InGaZnO<sub>4</sub> (amorphous, low density, 4.75 g/cm³), O atom (bonded to 1 In and 2 Ga; 2.45 Å from the defect) at an O vacancy (charge 0; the missing O was bonded to 1 In and 2 Ga; nearest metals Ga at 1.5 Å, In at 1.9 Å, Ga at 2.7 Å, Zn at 3.2 Å and Zn at 3.3 Å) by LAK on r2SCAN geometries (remark: such values missed their lab check; a learned potential made the glass) => quadrupole coupling C_Q of ¹⁷O 4.94 MHz